monoclinic Ag1 Cu1 In6(110) slab (C2/m), 3.9 Å thick layer
functional: PBE
density of states N(E) averaged over approximately EF ± 0.2 eV: 0.495 states/eV per atom

trigonal As1 I1 Ir1 (P3m1), two-dimensional (2D) nanosheet, layer count 3
functional: PBE
density of states N(E) averaged over approximately EF ± 0.2 eV: 0.555 states/eV per atom

SnGeSe4 (P2/m), sheet, 4 layers
functional: LDA
density of states N(E) averaged over approximately EF ± 0.2 eV: 0.145 states/eV per atom

monoclinic Mo2 W5 (C2/m)
functional: PBEsol
density of states N(E) averaged over approximately EF ± 0.2 eV: 0.502 states/eV per atom

SnPb2CGe2 (I-4m2), (100) surface, 6.2 Å film
functional: r²SCAN+SOC
density of states N(E) averaged over approximately EF ± 0.2 eV: 0.290 states/eV per atom

PdAu (R-3m), (10-10) surface, 4.9 Å film
functional: revPBE
remark: doubtful
density of states N(E) averaged over approximately EF ± 0.2 eV: 0.896 states/eV per atom

trigonal Bi1 Cl1 Nb1 (P3m1), two-dimensional (2D) nanosheet, thickness 1 layer
functional: rev-vdW-DF2
density of states N(E) averaged over approximately EF ± 0.2 eV: 0.580 states/eV per atom

TaNb3N4 (P-6m2), (11-20) surface, 4.4 Å film
functional: r2SCAN
density of states N(E) averaged over approximately EF ± 0.2 eV: 0.625 states/eV per atom

orthorhombic Al2 Cu1(110) slab (Pmmm), 8.7 Å thick layer
functional: MS2
density of states N(E) averaged over approximately EF ± 0.2 eV: 0.411 states/eV per atom

orthorhombic Mg1 Pb1(100) slab (Pmma), 16.0 Å thick layer
functional: LDA (VWN)
remark: doubtful: the cells may differ in a second way, such as a distortion that only some of them made, so their differences needn't come from the stated change
density of states N(E) averaged over approximately EF ± 0.2 eV: 0.405 states/eV per atom

tetragonal Bi1 Se1 Th1(100) slab (P4/nmm), 10.8 Å thick layer
functional: r2SCAN
density of states N(E) averaged over approximately EF ± 0.2 eV: 0.472 states/eV per atom

InAu2Bi (P-6m2), (11-20) surface, 8.8 Å film
functional: PW91
remark: doubtful
density of states N(E) averaged over approximately EF ± 0.2 eV: 0.516 states/eV per atom